DFT results

1. Al₂S₄Sr (space group Cccm): r2SCAN meta-GGA mass per unit volume 2.70 g cm⁻³, formation energy ΔEcp relative to the most competing phases 9 meV per atom, cohesive energy per atom 4.66 eV per atom